Relaxed structures from a DFT study of atomic H adsorbed on Si-terminated PtSi(011) (axes b < a < c) precovered with 6.3 I per nm²

They can include metastable forms and reference structures, such as a clean host or a free molecule. Learned potentials proposed many of the starting structures, and made any amorphous part.

A slab (HI10Pt48Si48), relaxed in rev-vdW-DF2 with the first 48 atoms held:
107
Lattice="13.2958 0 0 -5.9615 11.8844 0 0 0 25" pbc="T T F"
Si 6.135 1.099 6
Si 12.101 1.52 6
Si 1.321 4.07 6
Si 7.286 4.491 6
Si -3.494 7.041 6
Si 2.472 7.462 6
Si 4.988 10.012 6
Si -2.342 10.433 6
Pt 3.877 0.831 6.859
Pt 8.06 2.352 6.859
Pt -0.938 3.802 6.859
Pt 3.245 5.323 6.859
Pt 7.544 6.773 6.859
Pt -1.569 8.294 6.859
Pt 2.729 9.744 6.859
Pt 6.912 11.265 6.859
Pt 10.164 0.376 7.21
Pt 1.167 1.826 7.21
Pt 5.35 3.347 7.21
Pt 9.648 4.797 7.21
Pt 0.535 6.318 7.21
Pt 4.834 7.768 7.21
Pt -4.279 9.289 7.21
Pt 0.019 10.739 7.21
Si 7.906 0.108 8.069
Si 10.422 2.658 8.069
Si 3.091 3.079 8.069
Si 5.607 5.629 8.069
Si -1.723 6.051 8.069
Si 0.793 8.601 8.069
Si 6.758 9.022 8.069
Si -4.021 11.572 8.069
Si 4.608 0.151 9.099
Si 7.124 2.701 9.099
Si -0.206 3.122 9.099
Si 2.31 5.672 9.099
Si 8.275 6.093 9.099
Si -2.505 8.643 9.099
Si 3.461 9.065 9.099
Si 5.977 11.615 9.099
Pt 0.567 0.984 9.958
Pt 4.866 2.433 9.958
Pt 9.049 3.955 9.958
Pt 0.051 5.405 9.958
Pt 4.234 6.926 9.958
Pt 8.533 8.376 9.958
Pt -0.58 9.897 9.958
Pt 3.719 11.347 9.958
Pt 6.963 0.456 10.283
Pt 11.166 1.959 10.303
Pt 2.143 3.457 10.273
Pt 6.354 4.936 10.286
Pt -2.695 6.414 10.267
Pt 1.547 7.919 10.274
Pt 5.797 9.37 10.31
Pt -3.27 10.876 10.272
Si 2.855 1.304 11.078
Si 8.931 1.634 11.117
Si -1.962 4.273 11.092
Si 6.515 7.231 11.124
Si -0.71 7.611 11.074
Si 7.79 10.557 11.091
Si 4.122 4.637 11.162
Si 1.737 10.212 11.197
Si 5.508 1.632 12.231
Si 8.049 4.201 12.246
Si 3.194 7.204 12.232
Si 4.353 10.523 12.245
Si -0.457 1.214 12.266
Si 0.725 4.623 12.268
Si 9.205 7.576 12.289
Si -1.648 10.146 12.258
Pt 1.531 2.432 13.03
Pt 5.66 3.886 12.995
Pt 0.872 6.956 12.999
Pt 0.315 11.294 12.968
Pt 10.521 0.911 13.136
Pt 10.051 5.361 13.054
Pt 5.153 8.332 13.134
Pt -3.954 9.893 13.06
Pt 3.544 0.461 13.184
Pt 7.863 1.965 13.179
Pt -1.216 3.389 13.167
Pt 7.282 6.412 13.188
Pt -1.797 7.859 13.18
Pt 6.681 10.82 13.177
Pt 2.995 4.959 13.265
Pt 2.451 9.411 13.495
Si 1.28 0.196 14.106
Si 3.747 2.786 14.117
Si 9.832 3.115 14.126
Si -0.978 5.696 14.087
Si 7.456 8.684 14.15
Si 0.119 9.135 14.108
Si 4.478 6.436 14.52
Si 3.267 11.391 14.618
H 2.623 8.735 14.958
I 7.125 0.736 15.613
I 6.543 5.178 15.599
I 0.593 0.717 16.413
I -0.164 5.181 16.363
I 8.121 8.548 16.538
I -0.614 9.255 16.471
I 4.037 2.497 16.587
I 9.651 3.422 16.599
I 3.451 7.04 16.754
I 4.445 10.935 16.757

A slab (HI10Pt48Si48), relaxed in rev-vdW-DF2 with the first 48 atoms held:
107
Lattice="13.2958 0 0 -5.9615 11.8844 0 0 0 25" pbc="T T F"
Si 6.135 1.099 6
Si 12.101 1.52 6
Si 1.321 4.07 6
Si 7.286 4.491 6
Si -3.494 7.041 6
Si 2.472 7.462 6
Si 4.988 10.012 6
Si -2.342 10.433 6
Pt 3.877 0.831 6.859
Pt 8.06 2.352 6.859
Pt -0.938 3.802 6.859
Pt 3.245 5.323 6.859
Pt 7.544 6.773 6.859
Pt -1.569 8.294 6.859
Pt 2.729 9.744 6.859
Pt 6.912 11.265 6.859
Pt 10.164 0.376 7.21
Pt 1.167 1.826 7.21
Pt 5.35 3.347 7.21
Pt 9.648 4.797 7.21
Pt 0.535 6.318 7.21
Pt 4.834 7.768 7.21
Pt -4.279 9.289 7.21
Pt 0.019 10.739 7.21
Si 7.906 0.108 8.069
Si 10.422 2.658 8.069
Si 3.091 3.079 8.069
Si 5.607 5.629 8.069
Si -1.723 6.051 8.069
Si 0.793 8.601 8.069
Si 6.758 9.022 8.069
Si -4.021 11.572 8.069
Si 4.608 0.151 9.099
Si 7.124 2.701 9.099
Si -0.206 3.122 9.099
Si 2.31 5.672 9.099
Si 8.275 6.093 9.099
Si -2.505 8.643 9.099
Si 3.461 9.065 9.099
Si 5.977 11.615 9.099
Pt 0.567 0.984 9.958
Pt 4.866 2.433 9.958
Pt 9.049 3.955 9.958
Pt 0.051 5.405 9.958
Pt 4.234 6.926 9.958
Pt 8.533 8.376 9.958
Pt -0.58 9.897 9.958
Pt 3.719 11.347 9.958
Pt 1.55 7.883 10.249
Pt 6.964 0.446 10.259
Pt 11.183 1.946 10.311
Pt 2.136 3.439 10.312
Pt 6.343 4.943 10.308
Pt -2.691 6.412 10.257
Pt 5.786 9.371 10.272
Pt -3.284 10.907 10.294
Si 8.949 1.637 11.089
Si -1.957 4.273 11.067
Si 4.101 4.629 11.15
Si 6.493 7.253 11.134
Si -0.698 7.597 11.064
Si 1.755 10.177 11.115
Si 7.76 10.567 11.141
Si 2.828 1.316 11.174
Si 5.535 1.628 12.161
Si 8.033 4.217 12.246
Si -1.596 10.142 12.235
Si -0.428 1.219 12.271
Si 0.748 4.603 12.258
Si 3.243 7.205 12.271
Si 9.21 7.592 12.251
Si 4.436 10.569 12.298
Pt 10.031 5.397 13.035
Pt 0.872 6.943 13.009
Pt 0.387 11.327 12.982
Pt 10.476 1.024 13.125
Pt 7.802 1.938 13.133
Pt 1.496 2.329 13.102
Pt 5.71 3.891 13.085
Pt 5.263 8.328 13.126
Pt -3.869 9.893 13.065
Pt 3.675 0.451 13.238
Pt -1.229 3.437 13.161
Pt 3.064 5.012 13.246
Pt 7.279 6.362 13.193
Pt -1.793 7.861 13.159
Pt 2.453 9.418 13.3
Pt 6.793 10.858 13.32
Si 9.724 3.212 14.081
Si -1.01 5.723 14.08
Si 7.581 8.645 14.122
Si 0.104 9.137 14.073
Si 5.084 6 14.242
Si 2.533 11.723 14.175
Si 1.505 0.135 14.255
Si 4.461 2.379 14.509
I 11.56 0.117 15.613
I 2.41 3.664 15.604
H 2.56 11.724 15.664
I 3.398 8.638 15.764
I 8.341 8.174 16.421
I -0.516 9.434 16.443
I 9.212 3.421 16.487
I -0.616 5.422 16.514
I 5.651 1.6 16.558
I 5.384 5.683 16.718
I 1.745 0.155 16.754

A slab (HI10Pt48Si48), relaxed in rev-vdW-DF2 with the first 48 atoms held:
107
Lattice="13.2958 0 0 -5.9615 11.8844 0 0 0 25" pbc="T T F"
Si 6.135 1.099 6
Si 12.101 1.52 6
Si 1.321 4.07 6
Si 7.286 4.491 6
Si -3.494 7.041 6
Si 2.472 7.462 6
Si 4.988 10.012 6
Si -2.342 10.433 6
Pt 3.877 0.831 6.859
Pt 8.06 2.352 6.859
Pt -0.938 3.802 6.859
Pt 3.245 5.323 6.859
Pt 7.544 6.773 6.859
Pt -1.569 8.294 6.859
Pt 2.729 9.744 6.859
Pt 6.912 11.265 6.859
Pt 10.164 0.376 7.21
Pt 1.167 1.826 7.21
Pt 5.35 3.347 7.21
Pt 9.648 4.797 7.21
Pt 0.535 6.318 7.21
Pt 4.834 7.768 7.21
Pt -4.279 9.289 7.21
Pt 0.019 10.739 7.21
Si 7.906 0.108 8.069
Si 10.422 2.658 8.069
Si 3.091 3.079 8.069
Si 5.607 5.629 8.069
Si -1.723 6.051 8.069
Si 0.793 8.601 8.069
Si 6.758 9.022 8.069
Si -4.021 11.572 8.069
Si 4.608 0.151 9.099
Si 7.124 2.701 9.099
Si -0.206 3.122 9.099
Si 2.31 5.672 9.099
Si 8.275 6.093 9.099
Si -2.505 8.643 9.099
Si 3.461 9.065 9.099
Si 5.977 11.615 9.099
Pt 0.567 0.984 9.958
Pt 4.866 2.433 9.958
Pt 9.049 3.955 9.958
Pt 0.051 5.405 9.958
Pt 4.234 6.926 9.958
Pt 8.533 8.376 9.958
Pt -0.58 9.897 9.958
Pt 3.719 11.347 9.958
Pt 6.957 0.461 10.287
Pt 11.153 1.959 10.323
Pt 2.134 3.437 10.291
Pt 6.366 4.928 10.273
Pt -2.688 6.413 10.266
Pt 1.554 7.918 10.265
Pt 5.812 9.394 10.274
Pt -3.285 10.882 10.285
Si 2.842 1.294 11.116
Si 8.919 1.639 11.13
Si -1.972 4.274 11.096
Si 4.123 4.622 11.095
Si 6.534 7.24 11.082
Si -0.701 7.605 11.07
Si 1.743 10.211 11.197
Si 7.787 10.572 11.157
Si -0.486 1.218 12.226
Si 5.524 1.655 12.247
Si -1.626 10.125 12.217
Si 4.369 10.557 12.244
Si 8.021 4.213 12.289
Si 0.703 4.596 12.267
Si 3.214 7.196 12.259
Si 9.196 7.548 12.282
Pt 0.888 6.932 12.986
Pt 5.216 8.381 13.003
Pt -3.955 9.82 12.996
Pt 0.326 11.262 12.962
Pt 1.489 2.397 13.109
Pt 5.663 3.962 13.063
Pt 10.032 5.371 13.055
Pt 3.596 0.49 13.194
Pt 10.49 0.911 13.184
Pt 7.842 1.975 13.19
Pt -1.246 3.397 13.184
Pt 2.986 4.899 13.162
Pt 7.222 6.383 13.185
Pt -1.777 7.848 13.178
Pt 6.705 10.883 13.291
Pt 2.49 9.358 13.473
Si 3.756 2.77 14.131
Si -0.985 5.703 14.096
Si 4.93 6.146 14.085
Si 7.449 8.698 14.124
Si 0.165 9.099 14.112
Si 9.792 3.147 14.155
Si 0.825 0.534 14.5
Si 3.28 11.323 14.645
H 2.781 8.608 14.869
I 7.162 0.72 15.617
I -3.122 11.127 15.618
I -0.187 5.331 16.4
I 4.148 6.61 16.394
I 9.382 3.707 16.539
I 7.984 8.034 16.459
I -0.125 1.468 16.603
I 4.151 2.708 16.596
I -0.195 9.183 16.586
I 4.392 10.729 16.791

A slab (HI10Pt48Si48), relaxed in rev-vdW-DF2 with the first 48 atoms held:
107
Lattice="13.2958 0 0 -5.9615 11.8844 0 0 0 25" pbc="T T F"
Si 6.135 1.099 6
Si 12.101 1.52 6
Si 1.321 4.07 6
Si 7.286 4.491 6
Si -3.494 7.041 6
Si 2.472 7.462 6
Si 4.988 10.012 6
Si -2.342 10.433 6
Pt 3.877 0.831 6.859
Pt 8.06 2.352 6.859
Pt -0.938 3.802 6.859
Pt 3.245 5.323 6.859
Pt 7.544 6.773 6.859
Pt -1.569 8.294 6.859
Pt 2.729 9.744 6.859
Pt 6.912 11.265 6.859
Pt 10.164 0.376 7.21
Pt 1.167 1.826 7.21
Pt 5.35 3.347 7.21
Pt 9.648 4.797 7.21
Pt 0.535 6.318 7.21
Pt 4.834 7.768 7.21
Pt -4.279 9.289 7.21
Pt 0.019 10.739 7.21
Si 7.906 0.108 8.069
Si 10.422 2.658 8.069
Si 3.091 3.079 8.069
Si 5.607 5.629 8.069
Si -1.723 6.051 8.069
Si 0.793 8.601 8.069
Si 6.758 9.022 8.069
Si -4.021 11.572 8.069
Si 4.608 0.151 9.099
Si 7.124 2.701 9.099
Si -0.206 3.122 9.099
Si 2.31 5.672 9.099
Si 8.275 6.093 9.099
Si -2.505 8.643 9.099
Si 3.461 9.065 9.099
Si 5.977 11.615 9.099
Pt 0.567 0.984 9.958
Pt 4.866 2.433 9.958
Pt 9.049 3.955 9.958
Pt 0.051 5.405 9.958
Pt 4.234 6.926 9.958
Pt 8.533 8.376 9.958
Pt -0.58 9.897 9.958
Pt 3.719 11.347 9.958
Pt 6.947 0.463 10.284
Pt 11.154 1.963 10.307
Pt 2.128 3.433 10.291
Pt 6.368 4.926 10.28
Pt -2.69 6.417 10.265
Pt 1.552 7.92 10.267
Pt 5.827 9.388 10.284
Pt -3.282 10.875 10.288
Si 2.84 1.29 11.111
Si 8.918 1.645 11.126
Si -1.969 4.279 11.092
Si 4.11 4.631 11.084
Si 6.548 7.233 11.125
Si -0.695 7.593 11.075
Si 1.716 10.216 11.14
Si 7.8 10.561 11.17
Si -0.477 1.218 12.223
Si 5.52 1.625 12.238
Si -1.613 10.109 12.236
Si 4.417 10.557 12.232
Si 8.011 4.213 12.285
Si 0.708 4.603 12.268
Si 3.231 7.199 12.257
Si 9.168 7.551 12.293
Pt 5.64 3.936 13.015
Pt 10.025 5.378 13.024
Pt 0.908 6.925 13.02
Pt 5.227 8.377 13.032
Pt -3.961 9.799 13.032
Pt 0.356 11.254 12.995
Pt 10.499 0.941 13.144
Pt 1.486 2.402 13.114
Pt 3.606 0.477 13.178
Pt 7.83 1.967 13.193
Pt -1.247 3.405 13.179
Pt 2.998 4.911 13.171
Pt -1.777 7.833 13.173
Pt 2.48 9.373 13.25
Pt 6.706 10.877 13.287
Pt 7.237 6.359 13.374
Si 3.741 2.76 14.119
Si 9.789 3.151 14.137
Si -0.975 5.7 14.1
Si 4.92 6.173 14.094
Si 0.2 9.045 14.111
Si 7.442 8.704 14.221
Si 0.807 0.543 14.51
Si 3.098 11.397 14.457
H 7.589 5.783 14.85
I 7.058 0.785 15.636
I -3.093 11.142 15.585
I -0.194 5.264 16.4
I 4.194 6.558 16.412
I 9.374 3.711 16.523
I -0.219 1.316 16.644
I 4.054 2.71 16.598
I -0.154 9.162 16.582
I 4.168 10.564 16.55
I 7.832 8.456 16.675

A slab (HI10Pt48Si48), relaxed in rev-vdW-DF2 with the first 48 atoms held:
107
Lattice="13.2958 0 0 -5.9615 11.8844 0 0 0 25" pbc="T T F"
Si 6.135 1.099 6
Si 12.101 1.52 6
Si 1.321 4.07 6
Si 7.286 4.491 6
Si -3.494 7.041 6
Si 2.472 7.462 6
Si 4.988 10.012 6
Si -2.342 10.433 6
Pt 3.877 0.831 6.859
Pt 8.06 2.352 6.859
Pt -0.938 3.802 6.859
Pt 3.245 5.323 6.859
Pt 7.544 6.773 6.859
Pt -1.569 8.294 6.859
Pt 2.729 9.744 6.859
Pt 6.912 11.265 6.859
Pt 10.164 0.376 7.21
Pt 1.167 1.826 7.21
Pt 5.35 3.347 7.21
Pt 9.648 4.797 7.21
Pt 0.535 6.318 7.21
Pt 4.834 7.768 7.21
Pt -4.279 9.289 7.21
Pt 0.019 10.739 7.21
Si 7.906 0.108 8.069
Si 10.422 2.658 8.069
Si 3.091 3.079 8.069
Si 5.607 5.629 8.069
Si -1.723 6.051 8.069
Si 0.793 8.601 8.069
Si 6.758 9.022 8.069
Si -4.021 11.572 8.069
Si 4.608 0.151 9.099
Si 7.124 2.701 9.099
Si -0.206 3.122 9.099
Si 2.31 5.672 9.099
Si 8.275 6.093 9.099
Si -2.505 8.643 9.099
Si 3.461 9.065 9.099
Si 5.977 11.615 9.099
Pt 0.567 0.984 9.958
Pt 4.866 2.433 9.958
Pt 9.049 3.955 9.958
Pt 0.051 5.405 9.958
Pt 4.234 6.926 9.958
Pt 8.533 8.376 9.958
Pt -0.58 9.897 9.958
Pt 3.719 11.347 9.958
Pt 6.936 0.469 10.278
Pt 11.159 1.961 10.261
Pt 2.156 3.451 10.338
Pt 6.359 4.935 10.277
Pt -2.693 6.414 10.281
Pt 1.54 7.895 10.252
Pt 5.822 9.388 10.34
Pt -3.279 10.875 10.291
Si 2.859 1.288 11.123
Si 8.916 1.661 11.126
Si -1.961 4.269 11.08
Si 6.528 7.227 11.123
Si -0.699 7.588 11.081
Si 1.725 10.203 11.069
Si 4.14 4.631 11.174
Si 7.809 10.558 11.177
Si -0.462 1.228 12.201
Si 3.207 7.164 12.209
Si -1.62 10.112 12.246
Si 5.551 1.599 12.259
Si 8.041 4.163 12.263
Si 0.718 4.599 12.282
Si 9.204 7.55 12.265
Si 4.407 10.544 12.271
Pt 10.515 0.972 13.026
Pt 5.679 3.86 12.962
Pt 0.88 6.918 13.022
Pt -3.973 9.795 13.046
Pt 0.399 11.264 13.007
Pt 1.492 2.397 13.142
Pt 10.019 5.344 13.071
Pt 3.642 0.49 13.193
Pt -1.243 3.404 13.168
Pt 7.295 6.441 13.204
Pt -1.794 7.821 13.178
Pt 5.156 8.332 13.15
Pt 2.448 9.354 13.174
Pt 2.999 4.937 13.272
Pt 6.679 10.88 13.272
Pt 7.829 1.88 13.367
Si -0.991 5.687 14.113
Si 0.156 9.06 14.086
Si 2.72 11.622 14.119
Si 3.741 2.789 14.158
Si 9.79 3.137 14.175
Si 7.388 8.726 14.196
Si 0.746 0.557 14.511
Si 4.411 6.486 14.523
H 7.129 1.924 14.832
I 6.469 5.239 15.584
I -3.166 11.174 15.568
I -0.266 5.282 16.432
I -0.288 9.296 16.525
I 3.228 11.299 16.502
I -0.382 1.228 16.62
I 4.006 2.675 16.645
I 9.501 3.505 16.63
I 3.326 7.234 16.631
I 7.624 8.645 16.683
